DFT results

BaCa5Ag6 in Cmmm, #65 was studied in r²SCAN, where its Ba-5d N(EF) per eV per Ba atom equals 1.39, its Ca-3d N(EF) per eV per Ca atom equals 0.74 and its Ag-4d N(EF) per eV per Ag atom equals 0.033.
TiV5 in C2/m, #12 was studied in r²SCAN, where its Ti-3d N(EF) per eV per Ti atom equals 0.69 and its V-3d N(EF) per eV per V atom equals 0.74.
Within r²SCAN, Zr2Ti5Co2Pd in P4/mbm is found to have a Zr-4d N(EF) per eV per Zr atom of 1.26, a Ti-3d N(EF) per eV per Ti atom of 1.04, a Co-3d N(EF) per eV per Co atom of 0.33 and a Pd-4d N(EF) per eV per Pd atom of 0.33.
Within r²SCAN, Mg8ZnGa2 in Immm, #71 is found to have a Zn-3d N(EF) per eV per Zn atom of 0.006, a Ga-4s N(EF) per eV per Ga atom of 0.049 and a Ga-4p N(EF) per eV per Ga atom of 0.45.
Within r²SCAN, Sr2SbO2Se2 in C2/m, #12 is found to have a Sr-4d N(EF) per eV per Sr atom of 0.10, a Sb-5s N(EF) per eV per Sb atom of 0.53, a Sb-5p N(EF) per eV per Sb atom of 0.029, an O-2p N(EF) per eV per O atom of 0.24 and a Se-4p N(EF) per eV per Se atom of 0.31.
Within r²SCAN, YbPdIn2 in Cmcm, #63 is found to have an Yb-5d N(EF) per eV per Yb atom of 0.37, an Yb-4f N(EF) per eV per Yb atom of 1.38, a Pd-4d N(EF) per eV per Pd atom of 0.15, an In-5s N(EF) per eV per In atom of 0.050 and an In-5p N(EF) per eV per In atom of 0.40.
Within r²SCAN, Sr3Au8Ga3 in C2/m is found to have a Sr-4d N(EF) per eV per Sr atom of 0.44, an Au-5d N(EF) per eV per Au atom of 0.079, a Ga-4s N(EF) per eV per Ga atom of 0.080 and a Ga-4p N(EF) per eV per Ga atom of 0.63.
Y8Ge5Sb in I-4, #82 was studied in r²SCAN, where its Y-4d N(EF) per eV per Y atom equals 0.89, its Ge-4s N(EF) per eV per Ge atom equals 0.007, its Ge-4p N(EF) per eV per Ge atom equals 0.070, its Sb-5s N(EF) per eV per Sb atom equals 0.006 and its Sb-5p N(EF) per eV per Sb atom equals 0.058.
Within r²SCAN, YZn9Al2 in I41/amd, #141 is found to have an Y-4d N(EF) per eV per Y atom of 0.48, a Zn-3d N(EF) per eV per Zn atom of 0.008 and an Al-3p N(EF) per eV per Al atom of 0.21.
Ti3PdC in I4/mcm, #140 was studied in r²SCAN, where its Ti-3d N(EF) per eV per Ti atom equals 0.54, its Pd-4d N(EF) per eV per Pd atom equals 0.13 and its C-2p N(EF) per eV per C atom equals 0.055.
FeCoPd2 in Cm, #8 was studied in r²SCAN, where its Fe-3d N(EF) per eV per Fe atom equals 0.30, its Co-3d N(EF) per eV per Co atom equals 0.75 and its Pd-4d N(EF) per eV per Pd atom equals 0.24.
Cu2Cr3TiS8 in R-3m, #166 was studied in r²SCAN, where its Cu-3d N(EF) per eV per Cu atom equals 0.47, its Cr-3d N(EF) per eV per Cr atom equals 0.34, its Ti-3d N(EF) per eV per Ti atom equals 0.19 and its S-3p N(EF) per eV per S atom equals 0.35.